Computed values

At the PBEsol level, TiOF (space group No. 166) shows a crystal density of 4.653 g/cc, an average nearest-neighbour interatomic distance of 2.085 Å, a length of lattice vector a of 3.441 Å and a mean distance between the titanium site and the 8 closest atoms of 2.137 Å. When TiOF (rutile, P42/mnm) is measured, the density is 4.22 g/cm³ (X-ray density, X-ray cell).